First-principles data

SrNiAuZn2 (Cmcm) was studied in hybrid DFT (HSE06), where its formation energy equals -0.32 eV per atom.
Within vdW-DF3-opt2, Cs3RbPd2Te2Se2 (P1) is found to have a formation energy of -0.87 eV per atom.